First-principles data

[DFT-PBEsol] CaMnBi2 (space group P4/nmm), +1.2% biaxial strain in the (100) plane: magnetic moment per atom = 0.0 μB/atom
[PBE0@PBE] CaZn5O6 (space group Cm): calculated E_gap = 3.5 eV